Calculated properties

With r2SCAN-L, we obtain for Rb2AlGaSe3S [P1] a CBM effective mass of 0.34 m_0.
Calculations on Ir substituting for Ga in rock-salt GaN [Fm-3m] (1 in 27) with r²SCAN yield a calculated widest DOS gap near the Fermi level E$_F$ of 0.655 eV and a calculated energy gap between occupied and unoccupied states of 0.655 eV. Experimentally, undoped GaN (wurtzite, P63mc) has a band gap of 3.39 eV (298 K).